LDA (VWN) gives BaFe2C2 (space group I4/mmm) (+1.5% biaxial strain in the (001) plane) a calculated band-gap energy of 0.00 eV.
r2SCAN predicts that TaPd3 (space group Fmmm) has a lattice constant a of 5.506 angstrom, a b lattice parameter of 5.511 angstrom, a lattice parameter c of 8.005 angstrom, a volumetric mass density of 13.68 g/cm^3, a mean nearest-neighbour (NN) spacing of 2.753 angstrom and a mean separation ⟨d⟩ between tantalum and its 12 closest neighbors of 2.780 angstrom.
r2SCAN gives Ta4RhAu3 (space group I4/mmm) a frequency of the lowest Γ-point optical mode (negative values denote imaginary frequencies) of 44.74 cm⁻¹.
PET-OMat-S (machine-learned potential) gives ScRhAu2 (space group I4/mmm) a cell volume per atom of 17.0 Å^3/atom.
PBEsol predicts that RbCd2BO3Cl2 (space group R32) has a static dielectric constant of 6.1.
r2SCAN predicts that CdGa2Te4 (cadmium gallium telluride) (space group R-3m) (on the lattice of MgGa2Te4) has a D(E) averaged from about 0.2 eV below to about 0.2 eV above EF of 0.096 states/eV per atom.
PBEsol predicts that Ba2Au2CoO2Se2 (space group I4/mmm) has a cell volume per atom of 18.8 Å^3/atom.
optB88-vdW predicts that LaFe2Si (space group C2/m) has a magnetic moment per atom of 0.65 μB per atom.